r2SCAN predicts that electron self-trapping in SrY2Si3O10 (P-1, No. 2) has a trapping energy of 0.49 eV, a level below conduction band of 1.75 eV and a distortion energy of 1.26 eV.
r²SCAN+rVV10 predicts that Ba8Pd3Ag (R-3m, No. 166) has a calculated layer band gap of 0.00 eV.
r²SCAN with HSE06 band edges gives a hafnium vacancy in Hf3O3N2 (Cmcm, No. 63) (site 4c at 0 0.19 0.25, in the growth that favours it most) a formation energy with Fermi level in mid gap of 6.68 eV.
HSE06 gives the (10-11) surface of AgCuGa2O4 (P-6m2, No. 187) (outermost layer a half-occupied layer of Ga, subsurface O, from the bulk band edges) an electron affinity of 3.2 eV.